2H-niobium diselenide was studied in vdW-DF3-opt1, where its density of states within about 0.2 eV of the Fermi level equals 0.962 states/eV per atom.
nickel diselenide [P63/mmc, no. 194] was studied in LDA, where its density of states within about 0.2 eV of the Fermi level equals 0.594 states/eV per atom.
AlV4B5 [Amm2, no. 38] was studied in PBEsol, where its density of states within about 0.2 eV of the Fermi level equals 0.469 states/eV per atom.
Zr6SiAs2 [P-62m] was studied in PBEsol, where its density of states within about 0.2 eV of the Fermi level equals 0.356 states/eV per atom, its shear modulus (Hill average) equals 74.42 GPa, its Young's modulus (Hill average) equals 189.2 GPa, its elastic constant C11 equals 237.3 GPa, its elastic constant C12 equals 101.8 GPa and its elastic constant C13 equals 87.18 GPa.
Within r2SCAN, CuNiLa2Si4 [Amm2, no. 38] (+1.2% isotropic strain within the (001) plane) is found to have a density of states within about 0.2 eV of the Fermi level of 0.273 states/eV per atom, an energy relative to the unstrained cell of 2.886 meV/atom and a mean in-plane stress, positive in tension of 2.057 GPa.
CoNbTaTi [F-43m, no. 216] (with the lattice vectors of TiTaMoCo) was studied in TM, where its density of states within about 0.2 eV of the Fermi level equals 0.963 states/eV per atom, its mean Fermi velocity equals 2.576 10⁵ m/s and its largest spin moment on one atom equals 0.000 μB.
Within vdW-DF2, Co2Sc2Mg3 [C2/m, no. 12] is found to have a density of states within about 0.2 eV of the Fermi level of 0.788 states/eV per atom.
Within HSE06, InPt3Sc4 [R-3m, no. 166] is found to have a density of states within about 0.2 eV of the Fermi level of 0.455 states/eV per atom.
Within SG4, La2AsBr2 [P-3m1, no. 164] (with the lattice vectors of La2PBr2) is found to have a density of states within about 0.2 eV of the Fermi level of 0.339 states/eV per atom.
Ni2Pt3Ir2 [R3m, no. 160] was studied in BEEF-vdW, where its density of states within about 0.2 eV of the Fermi level equals 1.410 states/eV per atom, its spin polarisation near the Fermi level equals -19.15 % and its largest spin moment on one atom equals 0.683 μB.
Within r2SCAN, Al5CuIrTi [P3m1, no. 156] (+2% isotropic strain within the (0001) plane) is found to have a density of states within about 0.2 eV of the Fermi level of 0.501 states/eV per atom, an energy relative to the unstrained cell of 7.871 meV/atom and a mean in-plane stress, positive in tension of 3.711 GPa.
Within optB88-vdW, Cu3FeZr4 [P4/mmm, no. 123] is found to have a density of states within about 0.2 eV of the Fermi level of 1.131 states/eV per atom and a largest spin moment on one atom of 1.039 μB.
NbNi2Rh3Al2 [P3m1] (on the lattice of NbNi2Cu3Al2) was studied in r2SCAN, where its density of states within about 0.2 eV of the Fermi level equals 0.628 states/eV per atom.
Within HISS, BiZnAg [C2/m, no. 12] (-1.2% isotropic strain within the (010) plane) is found to have a density of states within about 0.2 eV of the Fermi level of 0.227 states/eV per atom, an energy relative to the unstrained cell of 0.862 meV/atom and a mean in-plane stress, positive in tension of -0.476 GPa.
Nb3Ga2 [P4/mbm] was studied in TASK, where its density of states within about 0.2 eV of the Fermi level equals 0.358 states/eV per atom.
Al4CuPt2 [I4/mmm, no. 139] (with the lattice vectors of Co2CuAl4) was studied in r²SCAN+rVV10, where its density of states within about 0.2 eV of the Fermi level equals 0.294 states/eV per atom.
Within GW (G0W0 from PBEsol), CV2 [P-3m1, no. 164] (uniaxially strained by +2.4% along [0001]) is found to have a density of states within about 0.2 eV of the Fermi level of 0.345 states/eV per atom and a mean Fermi velocity of 2.220 10⁵ m/s.
Within PBEsol, AlIr5 [P4/mmm, no. 123] is found to have a density of states within about 0.2 eV of the Fermi level of 1.166 states/eV per atom.
Within optB88-vdW, Nb2CSe2 [R-3m, no. 166] (remark: doubtful: the average over energy may be far from the value at the Fermi level itself, and can even change the other way) is found to have a density of states within about 0.2 eV of the Fermi level of 0.232 states/eV per atom.
Zn2PtMn [I4/mmm, no. 139] (pressurized to 3 GPa) was studied in vdW-DF, where its density of states within about 0.2 eV of the Fermi level equals 0.329 states/eV per atom, its mean Fermi velocity equals 6.293 10⁵ m/s, its spin polarisation near the Fermi level equals -25.94 % and its largest spin moment on one atom equals 3.606 μB.
Within PBEsol, Pt5PbP [P4/mmm] (-2.4% biaxial strain in the (110) plane) is found to have a density of states within about 0.2 eV of the Fermi level of 0.437 states/eV per atom, an energy relative to the unstrained cell of 23.09 meV/atom and a mean in-plane stress, positive in tension of -9.214 GPa.
HfYGe [P4/nmm, no. 129] was studied in r2SCAN, where its density of states within about 0.2 eV of the Fermi level equals 0.657 states/eV per atom, its shear modulus (Hill average) equals 52.78 GPa, its Young's modulus (Hill average) equals 132.9 GPa, its elastic constant C11 equals 151.7 GPa, its elastic constant C12 equals 77.78 GPa and its elastic constant C13 equals 47.90 GPa.
Within HSE12s, CrB2 [R-3m] is found to have a density of states within about 0.2 eV of the Fermi level of 0.199 states/eV per atom.
Within OFR2, HfSi3C2Ge2 [P-4m2, no. 115] is found to have a density of states within about 0.2 eV of the Fermi level of 0.316 states/eV per atom.